Calculated properties

AK13 predicts that Pb5S2SeTe2 (I4mm) has a mh* (harmonic average over directions) of 0.245 m0. PBEsol gives Li3NiO2 (P42/mnm, #136) a mean atomic volume of 10.6 Å^3/atom.